According to transition-state theory on optB88-vdW//r2SCAN+rVV10, the reaction [C2H3O2]* + Ta(NMe2)5 → NMe2* + [C2H3O2]Ta(NMe2)4* (Ta(NMe2)5 = pentakis(dimethylamido)tantalum) at a full inhibitor layer of acetic acid (bound by AcOH → C2H3O2* + ½ H2; 5.2 per nm²) on bare cubic TaN(100), distorted (1.54 nm² surface unit cell, gas-phase pressure of 10 Pa) (remark: not checked against measurements; a structure isn't fully relaxed; from a constrained structure, not a true saddle; its electronic state is in doubt; the ideal slab's distortion is peculiar to this cell; with estimated vibrations) has an Arrhenius activation energy of the surface reaction starting from the adsorbed state at 250 °C of 3.93 eV and a log10[k(250 °C)/s⁻¹] for the adsorbed precursor state reacting of -27.7. At the transition-state theory on r2SCAN+rVV10 level, the reaction O-H* + Hf(NMe2)4 → O-Hf(NMe2)3* + HNMe2 (Hf(NMe2)4 = tetrakis(dimethylamido)hafnium) on aminated monoclinic HfO2(001), with 3.8 bridging NH2 and 3.8 bridging OH per nm² (1.06 nm² cell, gas at 10 Pa) (remark: this method missed its lab check on sticking probabilities; a lower path may exist; crowded by its periodic images; the slab has a lower form) shows an Arrhenius activation energy of the surface reaction starting from the adsorbed state at 250 °C of 0.19 eV, a log₁₀ of the Arrhenius prefactor for the surface reaction starting from the adsorbed state, in s⁻¹, at 250 °C of 14.0, a log10[k(250 °C)/s⁻¹] for the adsorbed precursor state reacting of 12.2, a log10 of the reverse rate constant in s⁻¹ at 250 °C of 12.0 and a decadic logarithm of the reaction probability per incident molecule at 250 °C of 0.0. At the transition-state theory on optB88-vdW//r2SCAN+rVV10 level, the reaction C2H5O* + H2 → EtOH + H* at a full inhibitor layer of ethanol (bound by EtOH + OH* → C2H5O* + H2O; 3.4 per nm²) on Mo native oxide, modeled as a-MoO3 with 4.1 OH/nm² (1.46 nm² surface unit cell, gas-phase pressure of 10 Pa) (remark: r2SCAN+rVV10 missed its lab check on layers' densities and losses; one patch of a glass that a learned potential made) shows an Arrhenius activation energy of the surface reaction starting from the adsorbed state at 250 °C of 1.59 eV, a log10[k(250 °C)/s⁻¹] for the adsorbed precursor state reacting of -4.5, a log10 of the reverse rate constant in s⁻¹ at 250 °C of 13.0 and a decadic logarithm of the reaction probability per incident molecule at 250 °C of -17.6. According to transition-state theory on rev-vdW-DF2//r2SCAN+rVV10, the reaction MoO2Cl2 → MoOCl2* + O* at a full inhibitor layer of butanethiol (bound by BuSH → C4H9S* + ½ H2; 6.1 per nm²), less one molecule per cell, on bare W(110) surface (1.48 nm² surface unit cell, gas-phase pressure of 10 Pa) (remark: not checked against measurements; from a constrained structure, not a true saddle; the adsorbed precursor is ionized, so this holds only at about one per cell; the rate leaves out the wait in a deeper state, so may be far too fast; the reference layer relaxed to a lower form; the top may be a constrained point on the way into the layer; with estimated vibrations) has an Arrhenius activation energy of the surface reaction starting from the adsorbed state at 400 °C of 0.37 eV and a log10[k(400 °C)/s⁻¹] for the adsorbed precursor state reacting of 9.4. At the transition-state theory on optB88-vdW//r2SCAN+rVV10 level, the reaction Hf(NMe2)4 → C8H23HfN4* + H* (by C-H scission; Hf(NMe2)4 = tetrakis(dimethylamido)hafnium) at a full inhibitor layer of acetic acid (bound by AcOH → C2H3O2* + H*; 3.2 per nm²), less one molecule per cell, on bare C54 TiSi2(001) surface (1.57 nm² surface unit cell, gas-phase pressure of 10 Pa) (remark: not checked against measurements; the slab has a lower form; with estimated vibrations) shows an Arrhenius activation energy of the surface reaction starting from the adsorbed state at 250 °C of 1.55 eV, a log10[k(250 °C)/s⁻¹] for the adsorbed precursor state reacting of -1.8, a log10 of the reverse rate constant in s⁻¹ at 250 °C of 11.8 and a decadic logarithm of the reaction probability per incident molecule at 250 °C of -4.7. According to transition-state theory on rev-vdW-DF2//r2SCAN+rVV10, the reaction C2F3O2* + H2 → CF3COOH + H* at a full inhibitor layer of CF3COOH (bound by CF3COOH → C2O2F3* + ½ H2; 6.3 per nm²) on bare Ru(0001) surface (1.57 nm² surface unit cell, gas-phase pressure of 10 Pa) (remark: r2SCAN+rVV10 missed its lab check on layers' densities and losses) has an Arrhenius activation energy of the surface reaction starting from the adsorbed state at 250 °C of 0.81 eV, a log10[k(250 °C)/s⁻¹] for the adsorbed precursor state reacting of 4.8, a log10 of the reverse rate constant in s⁻¹ at 250 °C of 8.3 and a decadic logarithm of the reaction probability per incident molecule at 250 °C of -6.9. At the transition-state theory on ωB97M-V//r2SCAN+rVV10 level, the reaction N-H* + Mn(iPr-amd)2 → N-Mn(iPr-amd)* + HiPr-amd (Mn(iPr-amd)2 = bis(N,N'-diisopropylacetamidinato)manganese) on amorphous Si3N4 with surface densities of 4.3 NH2 and 4.3 NH per nm² (2.33 nm² surface unit cell, gas-phase pressure of 10 Pa) (remark: r2SCAN+rVV10 missed its lab check on sticking probabilities; a higher saddle may lie on the way; its edge-sharing tetrahedra may be unusually reactive; one patch of a glass that a learned potential made; the adsorbed molecule has a nearly broken bond; the slab has a lower form) shows an Arrhenius activation energy of the surface reaction starting from the adsorbed state at 250 °C of 0.26 eV and a log10[k(250 °C)/s⁻¹] for the adsorbed precursor state reacting of 10.4. At the transition-state theory on r2SCAN+rVV10 level, the reaction [C6H5N]H* + HfCl4 → [C6H5N]HfCl3* + HCl at a full inhibitor layer of aniline (bound by aniline → C6H6N* + H*; 3.6 per nm²) on bare CoSi2(111) slab with a Si-Co-Si top trilayer (1.10 nm² surface unit cell, gas-phase pressure of 10 Pa) (remark: not checked against measurements; from a constrained structure, not a true saddle; the true top may be higher; with estimated vibrations) shows an Arrhenius activation energy of the surface reaction starting from the adsorbed state at 250 °C of 1.83 eV, a log₁₀ of the Arrhenius prefactor for the surface reaction starting from the adsorbed state, in s⁻¹, at 250 °C of 13.1, a log10[k(250 °C)/s⁻¹] for the adsorbed precursor state reacting of -4.5 and a decadic logarithm of the reaction probability per incident molecule at 250 °C of -15.8. At the transition-state theory on optB88-vdW//r2SCAN+rVV10 level, the reaction MoO2Cl2 → MoO2Cl* + Cl* on bare β-Mo2N(001) (1.44 nm² surface unit cell, gas-phase pressure of 10 Pa) (remark: r2SCAN+rVV10 missed its lab check on sticking probabilities; its electronic state is in doubt; r2SCAN+rVV10's magnetism here may be an artefact; the slab has a lower form) shows an Arrhenius activation energy of the surface reaction starting from the adsorbed state at 250 °C of 0.37 eV, a log10[k(250 °C)/s⁻¹] for the adsorbed precursor state reacting of 9.5, a log10 of the reverse rate constant in s⁻¹ at 250 °C of 11.9 and a log10 of the forward turnover frequency in s⁻¹ at 250 °C, neglecting the reverse reaction of 4.2. According to transition-state theory on r2SCAN+rVV10, the reaction MoCl5 → MoCl4* + Cl* at a full inhibitor layer of phenol (bound by phenol → C6H5O* + ½ H2; 5.6 per nm²), less one molecule per cell, on clean TiN (100) facet (1.78 nm² surface unit cell, gas-phase pressure of 10 Pa) (remark: not checked against measurements; each molecule is taken to wait as the bound ion; from a constrained structure, not a true saddle; its electronic state is in doubt; the adsorbed precursor is ionized, so this holds only at about one per cell; the top may be a constrained point on the way into the layer; with estimated vibrations) has an Arrhenius activation energy of the surface reaction starting from the adsorbed state at 400 °C of 1.52 eV, a log₁₀ of the Arrhenius prefactor for the surface reaction starting from the adsorbed state, in s⁻¹, at 400 °C of 11.2 and a log10[k(400 °C)/s⁻¹] for the adsorbed precursor state reacting of -0.2. At the transition-state theory on rev-vdW-DF2//r2SCAN+rVV10 level, the reaction C8H20NSi* + H2 → SiMe2(nBu)(NMe2) + H* at a full inhibitor layer of butyl(dimethylamino)dimethylsilane (bound by SiMe2(nBu)(NMe2) → SiC8H20N* + ½ H2; 1.3 per nm²) on bare Cu(111) surface (1.48 nm² surface unit cell, gas-phase pressure of 10 Pa) (remark: r2SCAN+rVV10 missed its lab check on layers' densities and losses) shows an Arrhenius activation energy of the surface reaction starting from the adsorbed state at 250 °C of 0.67 eV, a log10[k(250 °C)/s⁻¹] for the adsorbed precursor state reacting of 3.8, a log10 of the reverse rate constant in s⁻¹ at 250 °C of -2.6, an Ea,des of the gaseous product at 250 °C (Arrhenius) of 1.06 eV, a log10 of the first-order rate constant for desorption of the gaseous product in s⁻¹ at 250 °C of 7.8 and a decadic logarithm of the reaction probability per incident molecule at 250 °C of -8.9. At the transition-state theory on optB88-vdW//r2SCAN+rVV10 level, the reaction C4H11O2Si* + H2 → C4H12O2Si + H* at a full inhibitor layer of butyltrihydroxysilane (bound by Si(nBu)(OH)3 + H* → SiC4H11O2* + H2O; 2.8 per nm²) on amorphous SiO2 with 4.1 OH/nm² (1.45 nm² surface unit cell, gas-phase pressure of 10 Pa) (remark: r2SCAN+rVV10 missed its lab check on layers' densities and losses; one patch of a glass that a learned potential made; the slab has a lower form) shows an Arrhenius activation energy of the surface reaction starting from the adsorbed state at 250 °C of 2.64 eV, a log10[k(250 °C)/s⁻¹] for the adsorbed precursor state reacting of -15.2, a log10 of the reverse rate constant in s⁻¹ at 250 °C of -3.8, an Ea,des of the gaseous product at 250 °C (Arrhenius) of 1.53 eV, a log10 of the first-order rate constant for desorption of the gaseous product in s⁻¹ at 250 °C of 4.7 and a decadic logarithm of the reaction probability per incident molecule at 250 °C of -27.4.